DFT results

rVV10 predicts that cubic Li3Tl [Fm-3m] has an average DOS within approximately ±0.2 eV of the Fermi level of 0.394 states/eV per atom and a mean Fermi speed of 8.428 10⁵ m/s.